Computed values

Interstitial Cl in TaN (P-62m) (another low site, Cl takes a site of N and pushes that atom out, Cl next to 5 Ta and 6 N, host N displaced off the lattice sites, 0.16 Å from the nearest ideal N site) was studied in r²SCAN, where its minimum Cl-Ta distance equals 2.27 Å and its minimum Cl-N distance equals 2.34 Å. One Cl atom captured by the Ta monovacancy in tantalum carbide (Fm-3m) (Cl next to 5 Ta and 9 C, host C displaced off the lattice sites) was studied in r²SCAN, where its minimum Cl-Ta distance equals 2.48 Å, its minimum Cl-C distance equals 2.77 Å, its d(Cl–V_C) with the vacancy at the nearest ideal C site equals 0.16 Å and its off-centre distance of Cl from the nearest Ta vacancy site equals 2.1 Å.